Calculated properties

formula; space group; system; lab value; theory; WF [eV]
FePdSi; #62; (111) surface plane; -; r2SCAN meta-GGA; 4.27
Mn3Pd; #223; (110) surface plane; -; r2SCAN meta-GGA; 3.75
Sr2CoPd2Si; #12; (20-1) surface plane; -; r2SCAN meta-GGA; 1.88
Ti6C; #148; (11-23) surface plane; -; r2SCAN meta-GGA; 4.00
Ca2Ni2O5; Pbam; (130) surface; -; r2SCAN meta-GGA; 4.37
C40 VSi2; -; (11-21) surface plane; VSi2 (P6222): work function = 3.2 eV (298 K); r2SCAN meta-GGA; 4.42
Ca4IrAlSi2; #140; (100) surface plane; -; r2SCAN meta-GGA; 3.15
Co5Ga6; Immm; (123) surface; -; r2SCAN meta-GGA; 4.72
HfPtCu; #62; (210) surface plane; -; r2SCAN meta-GGA; 4.45
Mg2V3Mo6N12; #162; (0001) surface plane; -; DFT (PBEsol); 2.47
ZrFeCo4Al2; #141; (110) surface plane; -; r2SCAN meta-GGA; 4.40
Ni3Pd4Ag; #123; (103) surface plane; -; r2SCAN meta-GGA; 4.62
HfPtAl; #216; (110) surface plane; -; r2SCAN meta-GGA; 3.99
CsCl-type MgAu; -; (110) surface plane; -; r2SCAN meta-GGA; 4.10
ScZr2O3; #189; (10-11) surface plane; -; r2SCAN meta-GGA; 3.15
CuAu-type NiPt; -; (210) surface plane; -; r2SCAN meta-GGA; 4.62
Mn2FeIr; #123; (111) surface plane; -; r2SCAN meta-GGA; 4.75
ZrTaCo2; #11; (10-2) surface plane, without spin polarization; -; DFT (PBEsol); 4.16
Nb3O; #167; (10-11) surface plane; -; r2SCAN meta-GGA; 3.63
Sc4MnCo6Si; #164; (0001) surface plane; -; r2SCAN+rVV10; 3.15
Co3Ni4Cu; #166; (01-15) surface plane; -; r2SCAN meta-GGA; 4.85
Co3Si5; R-3m; (10-14) surface, no spin; -; r2SCAN meta-GGA; 4.94
La3Rh2Sb3; #166; (01-15) surface plane; -; r2SCAN meta-GGA; 3.03
Mo3Cr; #129; (214) surface plane; -; r2SCAN meta-GGA; 4.06